compound  space group  system  functional  ionization energy [eV]
ordered Hf0.5Zr0.5Se0.5S1.5  -  two-dimensional structure  TPSS  6.2
2H-SiC  P63mc  (10-10) surface, 21.4 Å film, hydrogen-capped  HSE06@PBE  5.5